Calculated properties

| Formula | Space group | Theory | Remark | Energy relative to the Amm2 order with 33% unlike pairs [meV/atom] |
|---|---|---|---|---|
| GaAl2Pd3Zr3 | #40 | SCAN | doubtful: it includes the strain energy of another functional's geometry | 2.040 |